At the r2SCAN+rVV10 level, Ca3Rb2Br8 in C2/m, #12 shows an elastic constant C44 of 5.8 GPa, an elastic constant C55 of 7.8 GPa, an elastic constant C66 of 1.1 GPa, an elastic constant C15 of -1.4 GPa, an elastic constant C25 of 0.7 GPa and an elastic constant C35 of 1.3 GPa.
At the r2SCAN level, Ca2Pt7AlP3 in I-4m2 shows an elastic constant C11 of 238 GPa, an elastic constant C12 of 125 GPa, an elastic constant C13 of 132 GPa, an elastic constant C33 of 249 GPa, an elastic constant C44 of 63.9 GPa and an elastic constant C66 of 45.8 GPa.
At the r2SCAN level, Cu2NiMg3 in Cmmm, #65 shows an elastic constant C44 of 70.4 GPa, an elastic constant C55 of 70.6 GPa and an elastic constant C66 of 11.9 GPa.
According to r2SCAN+rVV10, C10H22Br2N4O2 in P-1, #2 has an elastic constant C44 of 7.5 GPa, an elastic constant C55 of 13.4 GPa, an elastic constant C66 of 6.2 GPa, an elastic constant C14 of 1.6 GPa, an elastic constant C15 of -1.7 GPa and an elastic constant C16 of -0.6 GPa.
At the r2SCAN level, Co5NiPt4 in Pmmm shows an elastic constant C11 of 451 GPa, an elastic constant C12 of 164 GPa, an elastic constant C13 of 80.1 GPa, an elastic constant C22 of 323 GPa, an elastic constant C23 of 174 GPa and an elastic constant C33 of 425 GPa.
At the r2SCAN+rVV10 level, Sn3CaSe4 in Pm, #6 shows an elastic constant C46 of 0.2 GPa.
At the r2SCAN level, CaB2S3O13 in P21/m shows an elastic constant C11 of 135 GPa, an elastic constant C12 of 17.8 GPa, an elastic constant C13 of 8.0 GPa, an elastic constant C22 of 111 GPa, an elastic constant C23 of 30.0 GPa and an elastic constant C33 of 84.1 GPa.
According to r2SCAN+U, AlCo2O4 in Imma, #74 has an elastic constant C44 of 122 GPa, an elastic constant C55 of 126 GPa and an elastic constant C66 of 61.9 GPa.